When Li2MgCd (Fm-3m) (on the lattice of Li2MgIn) is calculated with vdW-DF-cx, the DOS within ~0.2 eV of E_F is 0.358 states/eV per atom and the Fermi-surface average of v_F is 9.833 10⁵ m/s.